Computed values

Crystal	Symmetry	System	Functional	Remark	ΔEf [eV/atom]
yttrium scandium indium nitride YSc4In2N7	C2/m	-	rev-vdW-DF2	doubtful: it includes the strain energy of another functional's geometry	-1.47
sodium lithium actinium phosphide NaLi2AcP2	P-3m1	-	DFT (PBEsol)	-	-0.91
Ti8Ta6Al	R-3	-	PET-MAD-S 1.6 (machine-learned potential)	-	0.00
ordered Sn0.25Si0.75	Cm	-	PET-OMat-S (machine-learned potential)	-	0.18
Cs2LiSb	Cmcm	-	hybrid DFT (HSE06)	-	-0.53
PtTeSe4	C2/m	nanosheet, 1L	DFT (LDA)	doubtful: it includes the strain energy of another functional's geometry	-0.03
intermetallic TiHg	P4/mmm	-	vdW-DF-cx	doubtful: it includes the strain energy of another functional's geometry	-0.25
Mg2ZnAl3Sb3Te3	Cm	-	DFT (PBEsol)	-	-0.36